DFT results

Q: What does HISS give for the (100) surface of V3Cu (Cmmm) (9.2 Å film) (remark: doubtful: it includes the strain energy of another functional's geometry)?
A: The E_surf is 2.5 J/m2.

Q: What does DFT-PBEsol give for the (100) surface of HfSn2GeO8 (Cmmm) (9.9 Å film)?
A: The E_surf is 1.1 J/m2.

Task: estimate the r2SCAN+rVV10 result for a NiIrTiSc(110) slab (F-43m, no. 216) (thickness t = 8.8 Å).
Answer: E_surf 1.8 J/m2

Q: What does HISS give for an OsCrTlO6(11-20) slab (P312, no. 149) (thickness t = 5.1 Å) (remark: doubtful: it includes the strain energy of another functional's geometry)?
A: The E_surf is -0.3 J/m2.

Task: estimate the DFT (r2SCAN) result for a RhRu5(11-20) slab (P-6m2, no. 187) (thickness t = 5.4 Å).
Answer: E_surf 3.4 J/m2

Task: estimate the DFT (r2SCAN) result for a ZnCdBa2O2S2(11-20) slab (P3m1, no. 156) (thickness t = 8.2 Å).
Answer: E_surf 0.5 J/m2

Task: estimate the DFT-PBEsol result for a NiTiBaAs2(100) slab (I-4m2, no. 119) (thickness t = 12.0 Å) (remark: doubtful).
Answer: E_surf 1.2 J/m2

Q: What does DFT (r2SCAN) give for an ilmenite zinc metastannate(11-20) slab (thickness t = 8.0 Å)?
A: The E_surf is 1.3 J/m2.

Task: estimate the SevenNet-0 (machine-learned potential) result for a Zn2Cd2S3Se(11-20) slab (R3m, no. 160) (thickness t = 8.0 Å).
Answer: E_surf 0.3 J/m2

Q: What does DFT-PBEsol give for a Sn4AgRh2(10-11) slab (R-3m, no. 166) (thickness t = 10.9 Å)?
A: The E_surf is 1.0 J/m2.

Task: estimate the hybrid DFT (HSE06) result for a SrGeN2(110) slab (I-42d, no. 122) (thickness t = 8.0 Å).
Answer: E_surf 1.1 J/m2

Task: estimate the DFT (r2SCAN) result for a Ni4Pt2Co(11-20) slab (R3m, no. 160) (thickness t = 5.2 Å).
Answer: E_surf 2.1 J/m2

Q: What does DFT (r2SCAN) give for a Ga2Au2MgSr(10-10) slab (P-3m1, no. 164) (thickness t = 15.4 Å)?
A: The E_surf is 1.2 J/m2.

Task: estimate the r2SCAN+rVV10 result for a Cu5Co2(001) slab (C2/m, no. 12) (thickness t = 7.6 Å).
Answer: E_surf 2.9 J/m2

Q: What does optB88-vdW give for a double perovskite BiLuSr2O6(010) slab (thickness t = 11.9 Å) (remark: doubtful: it includes the strain energy of another functional's geometry)?
A: The E_surf is 1.4 J/m2.

Task: estimate the DFT (r2SCAN) result for a BiIn5(10-10) slab (R32, no. 155) (thickness t = 9.9 Å) (remark: doubtful: the cells may differ in a second way, such as a distortion that only some of them made, so their differences needn't come from the stated change).
Answer: E_surf 0.3 J/m2